CaCuZn [Imm2]; DFT-r2SCAN; field gradient Vzz (Cu): 1.31 ×10²¹ V/m²; field gradient's asymmetry (Cu): 0.67; quadrupole coupling size (Cu): 6.96 MHz; highest NQR line (Cu): 3.73 MHz; field gradient Vzz (Zn): 1.77 ×10²¹ V/m²; field gradient's asymmetry (Zn): 0.28
La₂Ga₂Ge [Cmcm]; DFT-r2SCAN; field gradient Vzz (Ge): -6.87 ×10²¹ V/m²; field gradient's asymmetry (Ge): 0.55; quadrupole coupling size (Ge): 32.5 MHz; highest NQR line (Ge): 5.29 MHz
Hf4Rh3Cu [I4/mmm]; DFT-r2SCAN; field gradient Vzz (Hf): -2.21 ×10²¹ V/m²; field gradient's asymmetry (Hf): 0.62; quadrupole coupling size (Hf): 180 MHz; highest NQR line (Hf): 37.0 MHz; field gradient Vzz (Cu): -0.72 ×10²¹ V/m²; field gradient's asymmetry (Cu): 0.00
CaTiRuO6 [P-3]; DFT-r2SCAN; field gradient Vzz (Ti): 1.84 ×10²¹ V/m²; field gradient's asymmetry (Ti): 0.00; quadrupole coupling size (Ti): 11.0 MHz; highest NQR line (Ti): 2.36 MHz; field gradient Vzz (Ru): -1.80 ×10²¹ V/m²; field gradient's asymmetry (Ru): 0.00
Zr₂NiCu [Pm]; DFT-r2SCAN; field gradient Vzz (Ni): 3.78 ×10²¹ V/m²; field gradient's asymmetry (Ni): 0.13; quadrupole coupling size (Ni): 14.8 MHz; highest NQR line (Ni): 7.42 MHz; field gradient Vzz (Cu): 4.97 ×10²¹ V/m²; field gradient's asymmetry (Cu): 0.02
LiAgYCl₅ [C2/c]; r2SCAN+rVV10; field gradient Vzz (Y): 1.94 ×10²¹ V/m²; field gradient's asymmetry (Y): 0.77
CdInPuBr₆ [P3̄1c]; r2SCAN+U; field gradient Vzz (Br): -14.0 ×10²¹ V/m²; field gradient's asymmetry (Br): 0.51; quadrupole coupling size (Br): 105 MHz; highest NQR line (Br): 54.6 MHz
LaCo₂Ga₅ [Immm]; DFT-r2SCAN; field gradient Vzz (La): 10.0 ×10²¹ V/m²; field gradient's asymmetry (La): 0.16; quadrupole coupling size (La): 49.9 MHz; highest NQR line (La): 10.7 MHz; field gradient Vzz (Co): -0.95 ×10²¹ V/m²; field gradient's asymmetry (Co): 0.77